rev-vdW-DF2 predicts that the reaction Al(CH3)3* → Al(CH3)2* + CH3* on Al/Ni-terminated NiAl(110) precovered with 3.2 CH2CHCH2 per nm² (0.94 nm² cell) (remark: this method missed its lab check on clean surfaces' barriers; the saddle has no imaginary mode on a rigid slab) has a reverse activation barrier from the separately adsorbed products of 0.53 eV.
r²SCAN+rVV10//rev-vdW-DF2 predicts that the reaction cyclo[C(CHCH2)CHCHCHCH]* → cyclo[C(CCH2)CHCHCHCH]* + H* on Ru/Si-terminated CsCl-type RuSi(110) precovered with 14.4 Si per nm² (lateral cell area: 0.97 nm²) (remark: the same calculation in rev-vdW-DF2 missed its lab check on clean surfaces' barriers; the surface itself rearranges; the barrier may be too high, as the path starts above the reactants' lowest state; the layer rearranges into a higher form than its reference, and a lower one may exist) has a reverse activation barrier from the separately adsorbed products of 1.41 eV.
optB88-vdW//rev-vdW-DF2 gives the reaction Si3H8* + Cl* → SiH3SiH2SiH2* + HCl* on Si-terminated Mo3Si(110) precovered with 8.9 Cl per nm² (lateral cell area: 1.35 nm²) (remark: the same calculation in rev-vdW-DF2 missed its lab check on clean surfaces' barriers; the surface itself rearranges; the layer rearranges into a higher form than its reference, and a lower one may exist; an adsorbed state may be short-lived; the barrier may be too high, as the path starts above the reactants' lowest state) a reverse activation barrier from the separately adsorbed products of 3.51 eV.
RPBE//rev-vdW-DF2 predicts that the transfer of one chlorine atom from SiH3Cl* to the surface, leaving SiH3*, on NiSi(111) (Ni/Si-terminated, 8.6 preadsorbed CO/nm²) (lateral cell area: 1.16 nm²) (remark: the surface itself rearranges; the layer rearranges into a higher form than its reference, and a lower one may exist; the barrier may be too high, as the path starts above the reactants' lowest state) has a reverse activation barrier from the separately adsorbed products of 2.53 eV.
optB88-vdW//rev-vdW-DF2 predicts that *OH → *H + *O on Ru(10-15), O precoverage 8.9 atoms/nm² (lateral cell area: 1.35 nm²) (remark: the same calculation in rev-vdW-DF2 missed its lab check on clean surfaces' barriers; the layer rearranges into a higher form than its reference, and a lower one may exist; the barrier may be too high, as the path starts above the reactants' lowest state; the search may have missed a lower arrangement of the layer) has a reverse activation barrier from the separately adsorbed products of 0.65 eV.
optB88-vdW//rev-vdW-DF2 predicts that the reaction HI* → H* + I* on Si-terminated MnP-type RhSi(011) (axes b < a < c) precovered with 8.8 I per nm² (lateral cell area: 1.58 nm²) (remark: the same calculation in rev-vdW-DF2 missed its lab check on clean surfaces' barriers; the layer rearranges into a higher form than its reference, and a lower one may exist; the barrier may be too high, as the path starts above the reactants' lowest state; the barrier may be too low, as DFT didn't follow the whole path) has a reverse activation barrier from the separately adsorbed products of 0.87 eV.
rev-vdW-DF2 gives the reaction SiH3Cl* → SiH3* + Cl* on Si-terminated tetragonal MoSi2(112) precovered with 1.8 C6H6 per nm² (1.65 nm² cell) (remark: this method missed its lab check on clean surfaces' barriers; an adsorbed state may be short-lived) a reverse activation barrier from the separately adsorbed products of 1.46 eV.
rev-vdW-DF2 gives the surface reaction SiH4_ads → SiH3_ads + H_ads on Mo(110) with 6.2 × 10¹⁴ cm⁻² of preadsorbed I (lateral cell area: 1.12 nm²) (remark: this method missed its lab check on clean surfaces' barriers; an adsorbed state may be short-lived; the saddle is mainly another motion than the bond's breaking) a reverse activation barrier from the separately adsorbed products of 1.30 eV.
rev-vdW-DF2 gives the reaction Si3H8* → SiH3SiH2* + SiH3* on Si-terminated IrSi(011) (axes b < a < c) precovered with 2.5 CH2CHCH2 per nm² (lateral cell area: 1.57 nm²) (remark: this method missed its lab check on clean surfaces' barriers; the layer rearranges into a higher form than its reference, and a lower one may exist; the path may rise further; only an estimate, as no saddle converged; further bonds break past the saddle) a reverse activation barrier from the separately adsorbed products of 3.71 eV and an energy of the transition state relative to the gas-phase reactant of 0.33 eV.
optB88-vdW//rev-vdW-DF2 predicts that the reaction Si2H6* → 2 SiH3* on Co/Si-terminated CoSi(100) precovered with 1.9 (EtCp) per nm² (lateral cell area: 1.56 nm²) (remark: the same calculation in rev-vdW-DF2 missed its lab check on clean surfaces' barriers; the barrier may be too high, as the path starts above the reactants' lowest state; a lower path, on which other bonds change too, may exist) has a reverse activation barrier from the separately adsorbed products of 1.49 eV and an energy of the transition state relative to the gas-phase reactant of -0.98 eV.
optB88-vdW//rev-vdW-DF2 predicts that the reaction Si2H6* → SiH3SiH2* + H* on Ni-terminated δ-Ni2Si(100) (axes b < a < c) precovered with 5.7 CO per nm² (lateral cell area: 1.05 nm²) (remark: the same calculation in rev-vdW-DF2 missed its lab check on clean surfaces' barriers; the layer rearranges into a higher form than its reference, and a lower one may exist) has a reverse activation barrier from the separately adsorbed products of 0.41 eV.
RPBE//rev-vdW-DF2 gives the bond-breaking step RhH(CO)4* → Rh(CO)4* + hydrogen adatom on rhodium (111) with a preadsorbed CO density of 6.0 nm⁻² (lateral cell area: 1.01 nm²) (remark: a ligand is bound by another atom than usual; the layer rearranges into a higher form than its reference, and a lower one may exist) a reverse activation barrier from the separately adsorbed products of 0.92 eV.
RPBE//rev-vdW-DF2 gives the reaction SiH2I2* → SiH2I* + I* on Si-terminated NiSi2(111) precovered with 1.7 PF3 per nm² (1.15 nm² cell) (remark: an adsorbed state may be short-lived; only an estimate, as no saddle converged) a reverse activation barrier from the separately adsorbed products of 1.55 eV.
RPBE//rev-vdW-DF2 predicts that the reaction SiH2Cl2* → SiH2Cl* + Cl* on Si-terminated NbSi2(10-12) precovered with 7.8 CH3 per nm² (1.53 nm² cell) (remark: the surface itself rearranges; the layer rearranges into a higher form than its reference, and a lower one may exist; may include a further rebuilding of the surface) has a reverse activation barrier from the separately adsorbed products of 1.35 eV.
r²SCAN+rVV10//rev-vdW-DF2 gives the reaction HCOOH* → HCO* + OH* on Ir(211) precovered with 1.6 acac per nm² (1.82 nm² cell, acac: acetylacetonate) (remark: the same calculation in rev-vdW-DF2 missed its lab check on clean surfaces' barriers; the layer has a lower arrangement that the search missed; counts from the reactant's rearranged layer; the top may be too high, as its layer is in a higher form than the reactant's; the search may have missed a lower arrangement of the layer) a reverse activation barrier from the separately adsorbed products of 1.67 eV.
RPBE//rev-vdW-DF2 predicts that the reaction AlH(CH3)2* → AlH(CH3)* + CH3* on Al-terminated Al3Ta(110) precovered with 17.9 Ta per nm² (1.4 nm² cell) (remark: an adsorbed state may be short-lived; the barrier may be too high, as the path starts above the reactants' lowest state; further bonds break past the saddle) has a reverse activation barrier from the separately adsorbed products of 0.95 eV.
optB88-vdW//rev-vdW-DF2 gives the dissociation of Al(CH3)3* into Al(CH3)2* and CH3* on the Al-terminated RuAl(100) slab precovered by PF3 at 1.9 per nm² (lateral cell area: 1.07 nm²) (remark: the same calculation in rev-vdW-DF2 missed its lab check on clean surfaces' barriers) a reverse activation barrier from the separately adsorbed products of 0.40 eV, an energy of the transition state relative to the gas-phase reactant of -1.06 eV and an energy of the transition state less that on the clean surface, both relative to the gas of -0.49 eV.
r²SCAN+rVV10//rev-vdW-DF2 predicts that the reaction Al(CH3)3* → Al(CH3)2* + CH3* on Al/Rh-terminated RhAl(110) precovered with 15.8 Rh per nm² (1.01 nm² cell) (remark: the same calculation in rev-vdW-DF2 missed its lab check on clean surfaces' barriers; an adsorbed state may be short-lived; only an estimate, as no saddle converged; further bonds break past the saddle) has a reverse activation barrier from the separately adsorbed products of 0.32 eV.
optB88-vdW//rev-vdW-DF2 gives the reaction SiH4* + Cl* → SiH3* + HCl* on Si-terminated CoSi2(111) precovered with 9.9 Cl per nm² (lateral cell area: 1.12 nm²) (remark: the same calculation in rev-vdW-DF2 missed its lab check on clean surfaces' barriers; the surface itself rearranges; the layer rearranges into a lower form than its reference; an adsorbed state may be short-lived; the layer has a lower arrangement that the search missed; the barrier may be too high, as the path starts above the reactants' lowest state; the layer rearranges into a higher form than its reference, and a lower one may exist; may include a further rebuilding of the surface) a reverse activation barrier from the separately adsorbed products of 1.76 eV.
RPBE//rev-vdW-DF2 predicts that AlH(CH3)2* → Al(CH3)2* + H* on Ir-precovered Al/Ir-terminated IrAl(110) (15.6 Ir/nm²) (lateral cell area: 1.02 nm²) (remark: an adsorbed state may be short-lived) has a reverse activation barrier from the separately adsorbed products of 0.51 eV.
r²SCAN+rVV10//rev-vdW-DF2 gives the surface reaction Si2H6(ads) → 2 SiH3(ads) on Si-terminated C54-TiSi2(111) with 1.7 C6H6 per nm² coadsorbed (lateral cell area: 1.82 nm²) (remark: the same calculation in rev-vdW-DF2 missed its lab check on clean surfaces' barriers; the saddle is mainly another motion than the bond's breaking; further bonds break past the saddle) a reverse activation barrier from the separately adsorbed products of 0.48 eV and an energy of the transition state relative to the gas-phase reactant of -0.57 eV.